{"compound": "the gas-phase reaction HfCp2Cl2 + Si(OSiH3)3 → HfCp2Cl + SiCl(OSiH3)3", "system": "second reactant: a molecular model of an E′ centre, which is a threefold Si with an unpaired electron; surface modeled: silica", "method": "transition-state theory with Eckart tunneling on PW6B95-D3(BJ)//ωB97X-D3(BJ)", "remark": "not checked against measurements; strong spin-orbit coupling is left out", "log10 of the high-pressure-limit rate constant (cm³ molecule⁻¹ s⁻¹) at 100 °C": -17.3, "log10 of the high-pressure-limit rate constant (cm³ molecule⁻¹ s⁻¹) at 200 °C": -17.2, "log10 of the high-pressure-limit rate constant (cm³ molecule⁻¹ s⁻¹) at 300 °C": -17.2, "log10 of the high-pressure-limit rate constant (cm³ molecule⁻¹ s⁻¹) at 400 °C": -17.1}
{"compound": "the gas-phase oxidative addition Ir(acac)(cod) + CH3CH2I → Ir(C2H5)(acac)(cod)I", "system": "acac: acetylacetonate, cod: 1,5-cyclooctadiene", "method": "transition-state theory with Eckart tunneling on ωB97M-V//ωB97X-D3(BJ)", "remark": "this method missed its lab check on rates; may be far slower at low pressure; backside and radical paths weren't searched", "log10 of the high-pressure-limit rate constant (cm³ molecule⁻¹ s⁻¹) at 100 °C": -34.2, "log10 of the high-pressure-limit rate constant (cm³ molecule⁻¹ s⁻¹) at 200 °C": -30.3, "log10 of the high-pressure-limit rate constant (cm³ molecule⁻¹ s⁻¹) at 300 °C": -27.7, "log10 of the high-pressure-limit rate constant (cm³ molecule⁻¹ s⁻¹) at 400 °C": -25.9}
{"compound": "the gas-phase protolysis Co(acac)2 + HI → Co(acac)I + Hacac", "system": "Hacac: acetylacetone (enol), acac: acetylacetonate", "method": "transition-state theory with Eckart tunneling on ωB97M-V//ωB97X-D3(BJ)", "remark": "this method missed its lab check on rates; overstated, as the saddle lies below the reactants", "log10 of the high-pressure-limit rate constant (cm³ molecule⁻¹ s⁻¹) at 100 °C": -12.9, "log10 of the high-pressure-limit rate constant (cm³ molecule⁻¹ s⁻¹) at 200 °C": -13.0, "log10 of the high-pressure-limit rate constant (cm³ molecule⁻¹ s⁻¹) at 300 °C": -13.0, "log10 of the high-pressure-limit rate constant (cm³ molecule⁻¹ s⁻¹) at 400 °C": -13.0}
{"compound": "gas-phase reaction MoO2(acac)2 + C6H5OH → MoO(OC6H5)(acac)2(OH)", "system": "second reactant: a molecular model of a phenolic hydroxyl; surface modeled: an oxidised carbon mask, or a resist; acac: acetylacetonate", "method": "transition-state theory with Eckart tunneling on ωB97M-V//ωB97X-D3(BJ)", "remark": "not checked against measurements", "log10 of the high-pressure-limit rate constant (cm³ molecule⁻¹ s⁻¹) at 100 °C": -28.9, "log10 of the high-pressure-limit rate constant (cm³ molecule⁻¹ s⁻¹) at 200 °C": -26.5, "log10 of the high-pressure-limit rate constant (cm³ molecule⁻¹ s⁻¹) at 300 °C": -24.8, "log10 of the high-pressure-limit rate constant (cm³ molecule⁻¹ s⁻¹) at 400 °C": -23.6}
{"compound": "bimolecular oxidative-addition reaction between Ru(C6H6)(g) and CH4(g) producing RuH(C6H6)(CH3)(g)", "method": "transition-state theory with Eckart tunneling on PBE0-D3(BJ)//ωB97X-D3(BJ) (ωB97X-V for some structures)", "remark": "the same calculation in ωB97M-V missed its lab check on rates; spin-contaminated; a lower saddle may exist; needs a change of spin, so may be far slower; a far lower saddle may exist; may be far slower at low pressure; a path in another spin may be far faster", "log10 of the high-pressure-limit rate constant (cm³ molecule⁻¹ s⁻¹) for the singlet pathway at 100 °C": -14.8, "log10 of the high-pressure-limit rate constant (cm³ molecule⁻¹ s⁻¹) for the singlet pathway at 200 °C": -14.3, "log10 of the high-pressure-limit rate constant (cm³ molecule⁻¹ s⁻¹) for the singlet pathway at 300 °C": -14.0, "log10 of the high-pressure-limit rate constant (cm³ molecule⁻¹ s⁻¹) for the singlet pathway at 400 °C": -13.7}
{"compound": "metathesis reaction MoOCl4 + In(CH3)3 → MoO(CH3)Cl3 + In(CH3)2Cl in the gas phase", "method": "transition-state theory with Eckart tunneling on PBE0-D3(BJ)//ωB97X-D3(BJ)", "remark": "not checked against measurements; part of the path wasn't followed, so the barrier may be higher; overstated, as the saddle lies below the reactants", "log10 of the high-pressure-limit rate constant (cm³ molecule⁻¹ s⁻¹) at 100 °C": -14.5, "log10 of the high-pressure-limit rate constant (cm³ molecule⁻¹ s⁻¹) at 200 °C": -14.9, "log10 of the high-pressure-limit rate constant (cm³ molecule⁻¹ s⁻¹) at 300 °C": -15.1, "log10 of the high-pressure-limit rate constant (cm³ molecule⁻¹ s⁻¹) at 400 °C": -15.2}
{"compound": "gas-phase proton-transfer reaction Pt(CH3O)Cl(CO)2 + CH3OH → Pt(CH3O)2(CO)2 + HCl", "method": "transition-state theory with Eckart tunneling on r2SCAN-D4//ωB97X-D3(BJ)", "remark": "the same calculation in ωB97M-V missed its lab check on rates; a lower saddle may exist", "log10 of the high-pressure-limit rate constant (cm³ molecule⁻¹ s⁻¹) at 100 °C": -21.2, "log10 of the high-pressure-limit rate constant (cm³ molecule⁻¹ s⁻¹) at 200 °C": -19.8, "log10 of the high-pressure-limit rate constant (cm³ molecule⁻¹ s⁻¹) at 300 °C": -18.9, "log10 of the high-pressure-limit rate constant (cm³ molecule⁻¹ s⁻¹) at 400 °C": -18.2}
{"compound": "gas-phase ligand exchange Rh(C2H4)2(acac) + SiH3N(CH3)2 → Rh(N(CH3)2)(C2H4)2 + SiH3OC(CH3)(CHC(CH3)(O))", "system": "acac: acetylacetonate", "method": "transition-state theory with Eckart tunneling on r2SCAN-D4//ωB97X-D3(BJ)", "remark": "not checked against measurements; in ωB97M-V at 300 °C it's limited by the products' separation, so only an upper bound", "log10 of the high-pressure-limit rate constant (cm³ molecule⁻¹ s⁻¹) at 100 °C": -29.9, "log10 of the high-pressure-limit rate constant (cm³ molecule⁻¹ s⁻¹) at 200 °C": -25.3, "log10 of the high-pressure-limit rate constant (cm³ molecule⁻¹ s⁻¹) at 300 °C": -23.0, "log10 of the high-pressure-limit rate constant (cm³ molecule⁻¹ s⁻¹) at 400 °C": -22.0}
{"compound": "the gas-phase ligand exchange MoO2Cl2 + BBr3 → MoO2BrCl + BBr2Cl", "method": "transition-state theory with Eckart tunneling on r2SCAN-D4//ωB97X-D3(BJ)", "remark": "not checked against measurements", "log10 of the high-pressure-limit rate constant (cm³ molecule⁻¹ s⁻¹) at 100 °C": -20.6, "log10 of the high-pressure-limit rate constant (cm³ molecule⁻¹ s⁻¹) at 200 °C": -19.5, "log10 of the high-pressure-limit rate constant (cm³ molecule⁻¹ s⁻¹) at 300 °C": -18.7, "log10 of the high-pressure-limit rate constant (cm³ molecule⁻¹ s⁻¹) at 400 °C": -18.2}
{"compound": "gas-phase silylation Ti(CH3)2Cp2 + SiH4 → Ti(SiH3)(CH3)2Cp + CpH", "method": "transition-state theory with Eckart tunneling on PW6B95-D3(BJ)//ωB97X-D3(BJ)", "remark": "not checked against measurements; part of the path wasn't followed, so the barrier may be higher", "log10 of the high-pressure-limit rate constant (cm³ molecule⁻¹ s⁻¹) at 100 °C": -42.3, "log10 of the high-pressure-limit rate constant (cm³ molecule⁻¹ s⁻¹) at 200 °C": -36.5, "log10 of the high-pressure-limit rate constant (cm³ molecule⁻¹ s⁻¹) at 300 °C": -32.7, "log10 of the high-pressure-limit rate constant (cm³ molecule⁻¹ s⁻¹) at 400 °C": -30.0}
{"compound": "gas-phase insertion WH2Cp2 + GeH2 → WH(GeH3)Cp2", "method": "transition-state theory with Eckart tunneling on ωB97M-V//ωB97X-D3(BJ)", "remark": "this method missed its lab check on rates; overstated, as the saddle lies below the reactants; may be far slower at low pressure", "log10 of the high-pressure-limit rate constant (cm³ molecule⁻¹ s⁻¹) at 100 °C": -11.1, "log10 of the high-pressure-limit rate constant (cm³ molecule⁻¹ s⁻¹) at 200 °C": -11.7, "log10 of the high-pressure-limit rate constant (cm³ molecule⁻¹ s⁻¹) at 300 °C": -12.1, "log10 of the high-pressure-limit rate constant (cm³ molecule⁻¹ s⁻¹) at 400 °C": -12.4}
{"compound": "gas-phase ligand exchange MoO2(acac)2 + Al(CH3)3 → MoO2(acac)(CH3) + Al(acac)(CH3)2", "system": "acac: acetylacetonate", "method": "transition-state theory with Eckart tunneling on PW6B95-D3(BJ)//ωB97X-D3(BJ)", "remark": "not checked against measurements; overstated, as the saddle lies below the reactants", "log10 of the high-pressure-limit rate constant (cm³ molecule⁻¹ s⁻¹) at 100 °C": -14.0, "log10 of the high-pressure-limit rate constant (cm³ molecule⁻¹ s⁻¹) at 200 °C": -14.4, "log10 of the high-pressure-limit rate constant (cm³ molecule⁻¹ s⁻¹) at 300 °C": -14.7, "log10 of the high-pressure-limit rate constant (cm³ molecule⁻¹ s⁻¹) at 400 °C": -14.8}
{"compound": "gas-phase proton-transfer reaction Si(CH3)4 + PH3 → CH3Si(CH3)2PH2 + CH4", "method": "transition-state theory with Eckart tunneling on r2SCAN-D4//ωB97X-D3(BJ)", "remark": "the same calculation in ωB97M-V missed its lab check on rates", "log10 of the high-pressure-limit rate constant (cm³ molecule⁻¹ s⁻¹) at 100 °C": -50.2, "log10 of the high-pressure-limit rate constant (cm³ molecule⁻¹ s⁻¹) at 200 °C": -42.4, "log10 of the high-pressure-limit rate constant (cm³ molecule⁻¹ s⁻¹) at 300 °C": -37.2, "log10 of the high-pressure-limit rate constant (cm³ molecule⁻¹ s⁻¹) at 400 °C": -33.5}
{"compound": "gas-phase protolysis Ti(N(CH3)2)2Cl2 + HI → Ti(N(CH3)2)Cl2I + HN(CH3)2", "method": "transition-state theory with Eckart tunneling on PBE0-D3(BJ)//ωB97X-D3(BJ)", "remark": "the same calculation in ωB97M-V missed its lab check on rates; overstated, as the saddle lies below the reactants", "log10 of the high-pressure-limit rate constant (cm³ molecule⁻¹ s⁻¹) at 100 °C": -10.5, "log10 of the high-pressure-limit rate constant (cm³ molecule⁻¹ s⁻¹) at 200 °C": -11.1, "log10 of the high-pressure-limit rate constant (cm³ molecule⁻¹ s⁻¹) at 300 °C": -11.5, "log10 of the high-pressure-limit rate constant (cm³ molecule⁻¹ s⁻¹) at 400 °C": -11.8}
{"compound": "formation of Ta(SiH3NC(CH3)3)(N(CH3)2)3(SiH3) from Ta((CH3)3CN)(N(CH3)2)3 and Si2H6 in the gas phase", "method": "transition-state theory with Eckart tunneling on PBE0-D3(BJ)//ωB97X-D3(BJ)", "remark": "not checked against measurements; a lower saddle may exist; may be far slower at low pressure", "log10 of the high-pressure-limit rate constant (cm³ molecule⁻¹ s⁻¹) at 100 °C": -32.5, "log10 of the high-pressure-limit rate constant (cm³ molecule⁻¹ s⁻¹) at 200 °C": -28.9, "log10 of the high-pressure-limit rate constant (cm³ molecule⁻¹ s⁻¹) at 300 °C": -26.6, "log10 of the high-pressure-limit rate constant (cm³ molecule⁻¹ s⁻¹) at 400 °C": -24.9}
{"compound": "the gas-phase protolysis GeH(OCH3)3 + CH3OH → Ge(OCH3)4 + H2", "method": "transition-state theory with Eckart tunneling on PBE0-D3(BJ)//ωB97X-D3(BJ)", "remark": "the same calculation in ωB97M-V missed its lab check on rates", "log10 of the high-pressure-limit rate constant (cm³ molecule⁻¹ s⁻¹) at 100 °C": -32.4, "log10 of the high-pressure-limit rate constant (cm³ molecule⁻¹ s⁻¹) at 200 °C": -28.9, "log10 of the high-pressure-limit rate constant (cm³ molecule⁻¹ s⁻¹) at 300 °C": -26.5, "log10 of the high-pressure-limit rate constant (cm³ molecule⁻¹ s⁻¹) at 400 °C": -24.7}
{"compound": "the gas-phase reaction RuO4 + SiCl(OSiH3)3 → RuO3(OSi(OSiH3)3)Cl", "system": "second reactant: a molecular model of a chloride; surface modeled: silica", "method": "transition-state theory with Eckart tunneling on r2SCAN-D4//ωB97X-D3(BJ)", "remark": "not checked against measurements", "log10 of the high-pressure-limit rate constant (cm³ molecule⁻¹ s⁻¹) at 100 °C": -32.8, "log10 of the high-pressure-limit rate constant (cm³ molecule⁻¹ s⁻¹) at 200 °C": -29.1, "log10 of the high-pressure-limit rate constant (cm³ molecule⁻¹ s⁻¹) at 300 °C": -26.7, "log10 of the high-pressure-limit rate constant (cm³ molecule⁻¹ s⁻¹) at 400 °C": -24.9}
{"compound": "ligand-exchange reaction (cod)Ru(CH2CHCH2)2 + Si2H6 → (cod)RuH(CH2CHCH2) + CH2CHCH2SiH2SiH3 in the gas phase", "system": "cod: 1,5-cyclooctadiene", "method": "transition-state theory with Eckart tunneling on PBE0-D3(BJ)//ωB97X-D3(BJ)", "remark": "not checked against measurements", "log10 of the high-pressure-limit rate constant (cm³ molecule⁻¹ s⁻¹) at 100 °C": -28.4, "log10 of the high-pressure-limit rate constant (cm³ molecule⁻¹ s⁻¹) at 200 °C": -25.5, "log10 of the high-pressure-limit rate constant (cm³ molecule⁻¹ s⁻¹) at 300 °C": -23.5, "log10 of the high-pressure-limit rate constant (cm³ molecule⁻¹ s⁻¹) at 400 °C": -22.2}
{"compound": "gas-phase proton-transfer reaction Ta(NH2)2Br3 + NH3 → Ta(NH2)3Br2 + HBr", "method": "transition-state theory with Eckart tunneling on CCSD(T)//ωB97X-D3(BJ)", "remark": "the same calculation in ωB97M-V missed its lab check on rates; its basis overbinds saddles with such heavy atoms, so the barrier is probably too low", "log10 of the high-pressure-limit rate constant (cm³ molecule⁻¹ s⁻¹) at 100 °C": -18.5, "log10 of the high-pressure-limit rate constant (cm³ molecule⁻¹ s⁻¹) at 200 °C": -17.5, "log10 of the high-pressure-limit rate constant (cm³ molecule⁻¹ s⁻¹) at 300 °C": -16.8, "log10 of the high-pressure-limit rate constant (cm³ molecule⁻¹ s⁻¹) at 400 °C": -16.2}
{"compound": "the gas-phase ligand exchange Mo(CH2CHCH2)Cp(CO)2 + BCl3 → MoCpCl(CO)2 + BCl2CH2CHCH2", "method": "transition-state theory with Eckart tunneling on ωB97M-V//ωB97X-D3(BJ)", "remark": "not checked against measurements", "log10 of the high-pressure-limit rate constant (cm³ molecule⁻¹ s⁻¹) at 100 °C": -22.4, "log10 of the high-pressure-limit rate constant (cm³ molecule⁻¹ s⁻¹) at 200 °C": -20.9, "log10 of the high-pressure-limit rate constant (cm³ molecule⁻¹ s⁻¹) at 300 °C": -19.9, "log10 of the high-pressure-limit rate constant (cm³ molecule⁻¹ s⁻¹) at 400 °C": -19.2}
{"compound": "bimolecular gas-phase abstraction step CH3 + Zn(C2H5)2 → CH4 + Zn(C2H4)(C2H5)", "method": "transition-state theory with Eckart tunneling on PW6B95-D3(BJ)//ωB97X-D3(BJ)", "log10 of the high-pressure-limit rate constant (cm³ molecule⁻¹ s⁻¹) at 100 °C": -16.5, "log10 of the high-pressure-limit rate constant (cm³ molecule⁻¹ s⁻¹) at 200 °C": -15.8, "log10 of the high-pressure-limit rate constant (cm³ molecule⁻¹ s⁻¹) at 300 °C": -15.3, "log10 of the high-pressure-limit rate constant (cm³ molecule⁻¹ s⁻¹) at 400 °C": -14.9}
{"compound": "the gas-phase insertion SiHCl3 + GeH2 → GeH2ClSiHCl2", "method": "transition-state theory with Eckart tunneling on ωB97M-V//ωB97X-D3(BJ)", "remark": "this method missed its lab check on rates; may be far slower at low pressure", "log10 of the high-pressure-limit rate constant (cm³ molecule⁻¹ s⁻¹) at 100 °C": -15.9, "log10 of the high-pressure-limit rate constant (cm³ molecule⁻¹ s⁻¹) at 200 °C": -15.5, "log10 of the high-pressure-limit rate constant (cm³ molecule⁻¹ s⁻¹) at 300 °C": -15.2, "log10 of the high-pressure-limit rate constant (cm³ molecule⁻¹ s⁻¹) at 400 °C": -14.9}
{"compound": "gas-phase proton-transfer reaction BCl3 + PH3 → BCl2PH2 + HCl", "method": "transition-state theory with Eckart tunneling on CCSD(T)//ωB97X-D3(BJ)", "remark": "the same calculation in ωB97M-V missed its lab check on rates", "log10 of the high-pressure-limit rate constant (cm³ molecule⁻¹ s⁻¹) at 100 °C": -32.3, "log10 of the high-pressure-limit rate constant (cm³ molecule⁻¹ s⁻¹) at 200 °C": -28.2, "log10 of the high-pressure-limit rate constant (cm³ molecule⁻¹ s⁻¹) at 300 °C": -25.4, "log10 of the high-pressure-limit rate constant (cm³ molecule⁻¹ s⁻¹) at 400 °C": -23.4}
{"compound": "gas-phase proton-transfer reaction BBr3 + CH3SH → BBr2SCH3 + HBr", "method": "transition-state theory with Eckart tunneling on ωB97M-V//ωB97X-D3(BJ)", "remark": "this method missed its lab check on rates", "log10 of the high-pressure-limit rate constant (cm³ molecule⁻¹ s⁻¹) at 100 °C": -21.2, "log10 of the high-pressure-limit rate constant (cm³ molecule⁻¹ s⁻¹) at 200 °C": -19.7, "log10 of the high-pressure-limit rate constant (cm³ molecule⁻¹ s⁻¹) at 300 °C": -18.7, "log10 of the high-pressure-limit rate constant (cm³ molecule⁻¹ s⁻¹) at 400 °C": -18.0}
{"compound": "Cu(iPr-amd) + O → Cu(CH3CH(CH2)NC(CH3)NCH(CH3)CH3) + OH (gas-phase abstraction)", "system": "iPr-amd: N,N'-diisopropylacetamidinate", "method": "transition-state theory with Eckart tunneling on ωB97M-V//ωB97X-D3(BJ)", "remark": "not checked against measurements; in ωB97M-V at 300 °C it's limited by collisions, so only an upper bound; overstated, as the saddle lies below the reactants; the pair may be trapped as a complex", "log10 of the high-pressure-limit rate constant (cm³ molecule⁻¹ s⁻¹) at 100 °C": -9.2, "log10 of the high-pressure-limit rate constant (cm³ molecule⁻¹ s⁻¹) at 200 °C": -9.2, "log10 of the high-pressure-limit rate constant (cm³ molecule⁻¹ s⁻¹) at 300 °C": -9.1, "log10 of the high-pressure-limit rate constant (cm³ molecule⁻¹ s⁻¹) at 400 °C": -9.1}
{"compound": "metathesis reaction InF3 + SiCl(CH3)3 → InClF2 + SiF(CH3)3 in the gas phase", "method": "transition-state theory with Eckart tunneling on r2SCAN-D4//ωB97X-D3(BJ)", "remark": "not checked against measurements; overstated, as the saddle lies below the reactants", "log10 of the high-pressure-limit rate constant (cm³ molecule⁻¹ s⁻¹) at 100 °C": -9.7, "log10 of the high-pressure-limit rate constant (cm³ molecule⁻¹ s⁻¹) at 200 °C": -10.2, "log10 of the high-pressure-limit rate constant (cm³ molecule⁻¹ s⁻¹) at 300 °C": -10.9, "log10 of the high-pressure-limit rate constant (cm³ molecule⁻¹ s⁻¹) at 400 °C": -11.4}
{"compound": "bimolecular oxidative-addition reaction between Rh(CH2CHCH2)(CO)2(g) and SiH4(g) producing RhH(CH2CHCH2)(SiH3)(CO)2(g)", "method": "transition-state theory with Eckart tunneling on PW6B95-D3(BJ)//ωB97X-D3(BJ)", "remark": "the same calculation in ωB97M-V missed its lab check on rates; a lower saddle may exist; part of the path wasn't followed, so the barrier may be higher; may be far slower at low pressure", "log10 of the high-pressure-limit rate constant (cm³ molecule⁻¹ s⁻¹) at 100 °C": -16.3, "log10 of the high-pressure-limit rate constant (cm³ molecule⁻¹ s⁻¹) at 200 °C": -15.7, "log10 of the high-pressure-limit rate constant (cm³ molecule⁻¹ s⁻¹) at 300 °C": -15.3, "log10 of the high-pressure-limit rate constant (cm³ molecule⁻¹ s⁻¹) at 400 °C": -15.0}
{"compound": "gas-phase abstraction Cu(hfac)(vtms) + CH3 → Cu(Si(CH2)(CH3)2(CHCH2))(hfac) + CH4", "system": "hfac: hexafluoroacetylacetonate, vtms: vinyltrimethylsilane, SiC5H12", "method": "transition-state theory with Eckart tunneling on r2SCAN-D4//ωB97X-D3(BJ)", "remark": "not checked against measurements", "log10 of the high-pressure-limit rate constant (cm³ molecule⁻¹ s⁻¹) at 100 °C": -17.4, "log10 of the high-pressure-limit rate constant (cm³ molecule⁻¹ s⁻¹) at 200 °C": -16.8, "log10 of the high-pressure-limit rate constant (cm³ molecule⁻¹ s⁻¹) at 300 °C": -16.3, "log10 of the high-pressure-limit rate constant (cm³ molecule⁻¹ s⁻¹) at 400 °C": -15.9}
{"compound": "gas-phase oxidative addition CuCp + CH3OH → CuH(CH3O)Cp", "method": "transition-state theory with Eckart tunneling on CCSD(T)//ωB97X-D3(BJ)", "remark": "the same calculation in ωB97M-V missed its lab check on rates; may be far slower at low pressure; its basis overbinds saddles with such heavy atoms, so the barrier is probably too low", "log10 of the high-pressure-limit rate constant (cm³ molecule⁻¹ s⁻¹) at 100 °C": -20.7, "log10 of the high-pressure-limit rate constant (cm³ molecule⁻¹ s⁻¹) at 200 °C": -19.2, "log10 of the high-pressure-limit rate constant (cm³ molecule⁻¹ s⁻¹) at 300 °C": -18.2, "log10 of the high-pressure-limit rate constant (cm³ molecule⁻¹ s⁻¹) at 400 °C": -17.4}
{"compound": "bimolecular gas-phase abstraction step GeH3 + ZrF4 → GeH3F + ZrF3", "method": "transition-state theory with Eckart tunneling on PBE0-D3(BJ)//ωB97X-D3(BJ)", "remark": "not checked against measurements", "log10 of the high-pressure-limit rate constant (cm³ molecule⁻¹ s⁻¹) at 100 °C": -25.8, "log10 of the high-pressure-limit rate constant (cm³ molecule⁻¹ s⁻¹) at 200 °C": -22.4, "log10 of the high-pressure-limit rate constant (cm³ molecule⁻¹ s⁻¹) at 300 °C": -20.5, "log10 of the high-pressure-limit rate constant (cm³ molecule⁻¹ s⁻¹) at 400 °C": -19.3}
{"compound": "gas-phase silylation reaction SnCl2 + SiHCl3 → Sn(SiCl3)Cl + HCl", "method": "transition-state theory with Eckart tunneling on PBE0-D3(BJ)//ωB97X-D3(BJ)", "remark": "not checked against measurements", "log10 of the high-pressure-limit rate constant (cm³ molecule⁻¹ s⁻¹) at 100 °C": -30.3, "log10 of the high-pressure-limit rate constant (cm³ molecule⁻¹ s⁻¹) at 200 °C": -27.0, "log10 of the high-pressure-limit rate constant (cm³ molecule⁻¹ s⁻¹) at 300 °C": -24.8, "log10 of the high-pressure-limit rate constant (cm³ molecule⁻¹ s⁻¹) at 400 °C": -23.2}
{"compound": "gas-phase proton-transfer reaction Ru(NH2)2F3 + NH3 → Ru(NH2)3F2 + HF", "method": "transition-state theory with Eckart tunneling on r2SCAN-D4//ωB97X-D3(BJ)", "remark": "the same calculation in ωB97M-V missed its lab check on rates", "log10 of the high-pressure-limit rate constant (cm³ molecule⁻¹ s⁻¹) at 100 °C": -13.5, "log10 of the high-pressure-limit rate constant (cm³ molecule⁻¹ s⁻¹) at 200 °C": -13.5, "log10 of the high-pressure-limit rate constant (cm³ molecule⁻¹ s⁻¹) at 300 °C": -13.5, "log10 of the high-pressure-limit rate constant (cm³ molecule⁻¹ s⁻¹) at 400 °C": -13.4}